With DFT (PBEsol), we obtain for Mo replacing Al at the (101)[010] STGB in θ-CuAl2 (one solute atom per 0.92 nm²) (remark: not checked against measurements; a lower structure of the clean boundary exists) a lowest segregation energy, referenced to a substitutional site in bulk CuAl2 (negative values favour segregation) of -0.22 eV.